At the hybrid DFT (HSE06) level, Cs2MoO2S2(0 0 1) surface (#15) (thickness t = 13.1 Å) shows a calculated smallest direct gap of 3.473 eV.
According to optB86b-vdW, Cd2HgTe3(0 1 0) surface (#44) (thickness t = 6.9 Å) has a calculated smallest direct gap of 1.041 eV.
At the DFT (r2SCAN) level, CaMgSi2P4(1 0 0) surface (#82) (thickness t = 6.3 Å) shows a calculated smallest direct gap of 0.310 eV.
According to HSEsol, Pb2CdS3(0 0 1) surface (#71) (thickness t = 12.1 Å) has a calculated smallest direct gap of 1.918 eV.
At the HISS+SOC level, HfTi2SiO8 (#35) shows a calculated smallest direct gap of 4.193 eV and a hole mass (harmonic mean over directions) of 1.987 m_e.
At the DFT (PBEsol) level, MgSiPAs(0 1 0) surface (#9) (thickness t = 8.3 Å) shows a calculated smallest direct gap of 0.899 eV.
According to hybrid DFT (HSE06), Th2N2Se (P-3m1) has a calculated smallest direct gap of 2.463 eV.
According to hybrid DFT (HSE06), KLi2LuSb2(11-20) surface (#164) (thickness t = 9.2 Å) has a calculated smallest direct gap of 1.616 eV.